DFT results

orthorhombic Si₂CGe [Pmn2₁], (100)-oriented surface, film 8.4 angstroms in thickness / GGA-PBEsol / ionisation energy 4.88 eV